DFT results

We ran transition-state theory on rev-vdW-DF2//r2SCAN+rVV10 on the etch step (*Si)SiH3 + HF(g) → *SiH + SiH3F(g) (HF breaking the last Si-Si back bond) on Si(111) with one H on each top Si atom (cell area 1.15 nm²) (remark: r2SCAN+rVV10 missed its lab check on barriers) and found that its log10(rate/s⁻¹) per free site, from the gas at 1 Torr and 25 °C is -17.8, its log10(rate/s⁻¹) per free site, from the gas at 1 Torr and 250 °C is -9.0, its log10(rate/s⁻¹) per free site, from the gas at 1 Torr and 600 °C is -4.3 and its log10 k (k in s⁻¹) at 25 °C, starting from the adsorbed state is -10.8.